First-principles data

When Be substituting for In (site 2 of 2) in bixbyite In2O3 (space group Ia-3) (1 in 16) is calculated with DFT-r2SCAN, the unit-cell parameter a is 10.11 Å, the avg. dopant–NN distance (6 neighbors) is 2.296 Å and the relative variation of the volume per atom is -1.310 %. We ran rev-vdW-DF2 on Ta incorporated on the Se sublattice (Ta(Se)) (site 1 of 2) in gamma-GaSe (space group R3m) (7.14% Ta) and found that its unit-cell parameter a is 3.837 Å, its lattice parameter c is 22.63 Å, its avg. dopant–NN distance (3 neighbors) is 2.661 Å and its relative variation of the volume per atom is -3.479 %. We ran DFT-PBEsol on Zr incorporated on the Y sublattice (Zr(Y)) in CoYGe (space group P4/nmm) (1 in 8) and found that its unit-cell parameter a is 3.961 Å, its lattice parameter c is 6.576 Å, its avg. dopant–NN distance (10 neighbors) is 2.892 Å and its relative variation of the volume per atom is -1.617 %. When perovskite CaCsH3 is calculated with DFT-HSE06, the unit-cell parameter a is 4.613 Å, the crystallographic density Dx is 2.978 g/cm3, the avg. NN distance rNN is 2.497 Å and the mean Cs–neighbor distance (12 nearest neighbors) is 3.262 Å. Experiment gives it a = 4.617 Å (cubic perovskite, 298 K, XRD). We ran DFT-r2SCAN on Hf incorporated on the Nb sublattice (Hf(Nb)) (12-fold site) in Nb5Se4 (space group I4/m) (1 in 15) and found that its unit-cell parameter a is 9.974 Å, its lattice parameter c is 3.449 Å, its avg. dopant–NN distance (12 neighbors) is 2.901 Å and its relative variation of the volume per atom is 0.623 %. When Ru2Co2Cu4Al7Cd (space group I4mm) (far pair) is calculated with DFT-r2SCAN, the unit-cell parameter a is 5.942 Å, the lattice parameter c is 23.58 Å and the minimum Cd–Cd separation is 5.224 Å. We ran DFT-r2SCAN on Al substituting for Mg in MgZrN2 (space group Pnma) (1 in 8) and found that its unit-cell parameter a is 6.391 Å, its cell length b is 4.482 Å, its lattice parameter c is 7.311 Å, its avg. dopant–NN distance (5 neighbors) is 2.053 Å and its relative variation of the volume per atom is -1.445 %. We ran DFT-HSE06 on Se substituting for S in Hg3STe2 (space group C2) (11.1% Se) and found that its unit-cell parameter a is 7.875 Å, its cell length b is 4.822 Å, its lattice parameter c is 10.18 Å, its avg. dopant–NN distance (2 neighbors) is 2.491 Å and its relative variation of the volume per atom is 0.452 %. We ran HSE06+D3 on Se incorporated on the S sublattice (Se(S)) in CdI2-type SiS2 (3.12% Se) and found that its unit-cell parameter a is 3.263 Å, its lattice parameter c is 5.985 Å, its avg. dopant–NN distance (3 neighbors) is 2.409 Å and its relative variation of the volume per atom is 0.666 %. We ran DFT-PBEsol on CoIr9Ti2 (space group P4/mmm) (remark: not the ground state) and found that its unit-cell parameter a is 3.806 Å and its lattice parameter c is 11.45 Å. When Cu incorporated on the Co sublattice (Cu(Co)) (site 3 of 3) in Co3W (space group I4/mmm) (1 in 24) is calculated with DFT-PBEsol, the unit-cell parameter a is 3.566 Å, the lattice parameter c is 14.16 Å, the avg. dopant–NN distance (12 neighbors) is 2.536 Å and the relative variation of the volume per atom is 0.413 %. When In incorporated on the Cd sublattice (In(Cd)) (site 2 of 2) in ZnCd2Se3 (space group P3m1) (1 in 8) is calculated with DFT-r2SCAN, the unit-cell parameter a is 4.226 Å, the lattice parameter c is 10.52 Å, the avg. dopant–NN distance (4 neighbors) is 2.659 Å and the relative variation of the volume per atom is 1.432 %. When a thin film exposing the (10-10) face of GaPdMg (about 8 Å thick (on the ordered crystal's own axes)) is calculated with DFT-PBEsol, the unit-cell parameter a is 3.063 Å, the cell length b is 7.367 Å, the avg. NN distance rNN is 2.602 Å and the thickness t measured between outermost atomic centres is 6.507 Å. We ran DFT-r2SCAN on Ni incorporated on the Pt sublattice (Ni(Pt)) (next to 5 Ag and 3 Pt) in Ag5Pt5Sr2 (space group Pmmm) (1 in 10) and found that its unit-cell parameter a is 4.502 Å, its cell length b is 5.467 Å, its lattice parameter c is 9.546 Å, its avg. dopant–NN distance (8 neighbors) is 2.671 Å and its relative variation of the volume per atom is -1.162 %. When Ge incorporated on the Ga sublattice (Ge(Ga)) (site 1 of 2) in PbGa2Br6 (space group R3) (1 in 8) is calculated with r2SCAN+D3(BJ), the unit-cell parameter a is 6.934 Å, the lattice parameter c is 21.79 Å, the avg. dopant–NN distance (4 neighbors) is 2.518 Å and the relative variation of the volume per atom is 0.374 %. When Ca4Ga2Al (space group R-3m) is calculated with DFT-r2SCAN, the unit-cell parameter a is 5.161 Å and the lattice parameter c is 25.35 Å. We ran r2SCAN+D3(BJ) on Cl incorporated on the S sublattice (Cl(S)) (next to 1 Ti) in Sn3Ti2S6Se4 (space group P-1) (1 in 12) and found that its unit-cell parameter a is 3.638 Å, its cell length b is 7.054 Å, its lattice parameter c is 14.07 Å, its d_avg (doped site to nearest atom) is 2.455 Å and its relative variation of the volume per atom is 0.725 %. We ran DFT-r2SCAN on RhCa3Sr (space group R-3m) and found that its unit-cell parameter a is 7.998 Å and its lattice parameter c is 9.780 Å. We ran DFT-PBEsol on BaMn2PAs (space group I4mm) and found that its unit-cell parameter a is 3.789 Å, its lattice parameter c is 12.91 Å, its crystallographic density Dx is 6.325 g/cm3, its avg. NN distance rNN is 2.475 Å and its minimum atomic pair distance r_min is 2.247 Å. We ran r2SCAN+D3(BJ) on SnHfTe4 (space group Cmc21) and found that its unit-cell parameter a is 4.065 Å, its cell length b is 16.43 Å and its lattice parameter c is 11.42 Å. We ran DFT-r2SCAN on AgTaS2 (space group P63/mmc) and found that its unit-cell parameter a is 3.322 Å and its lattice parameter c is 15.81 Å. We ran DFT-r2SCAN on Zr incorporated on the In sublattice (Zr(In)) in NaCl-type InTe (1 in 16) and found that its unit-cell parameter a is 6.251 Å, its avg. dopant–NN distance (6 neighbors) is 2.944 Å and its relative variation of the volume per atom is 0.980 %. When Au incorporated on the Mg sublattice (Au(Mg)) in CuAg5Mg2 (space group Pbam) (1 in 8) is calculated with DFT-r2SCAN, the unit-cell parameter a is 5.768 Å, the cell length b is 11.40 Å, the lattice parameter c is 4.066 Å, the avg. dopant–NN distance (12 neighbors) is 2.875 Å and the relative variation of the volume per atom is -0.107 %. We ran DFT-r2SCAN on Sn substituting for Mg (next to 3 Mg, 3 Pd and 1 Zn) in Mg6Pd2Zn (space group P-3m1) (1 in 24) and found that its unit-cell parameter a is 4.626 Å, its lattice parameter c is 8.670 Å, its avg. dopant–NN distance (7 neighbors) is 2.836 Å and its relative variation of the volume per atom is 0.518 %.